Computed values

compound & symmetry & case & theory & hole mass (harmonic mean over directions) [m_e] \\
\hline
SrAlGeH & P3m1, #156 & -1% equibiaxial strain in (0001) & GLLB-SC & 0.263 \\